{"formula": "YbRu2P2", "sg": "I4/mmm", "case": "neutral Ru-on-P antisite, 25-atom cell, from the pure elements", "xc": "HSE06", "remark": "doubtful: it includes the strain energy of another functional's geometry", "defect formation enthalpy ΔHf [eV]": 4.02}
{"formula": "intermetallic ScTi₂Ru₃", "sg": "P4/mmm", "case": "neutral Sc-site vacancy (V_Sc), relative to the pure elements, supercell of 54 atoms", "xc": "r²SCAN", "remark": "doubtful", "defect formation enthalpy ΔHf [eV]": 4.46}
{"formula": "barium zirconium titanium oxide (Ba₃ZrTi₂O₉)", "sg": "P3̄m1", "case": "neutral Ti-site vacancy (V_Ti), relative to the pure elements, supercell of 30 atoms", "xc": "PBEsol", "defect formation enthalpy ΔHf [eV]": 15.54}
{"formula": "Ti2Ta5Nb", "sg": "I4/mmm", "case": "neutral Ta-on-Ti antisite, 32-atom cell, from the pure elements", "xc": "r²SCAN", "defect formation enthalpy ΔHf [eV]": -0.22}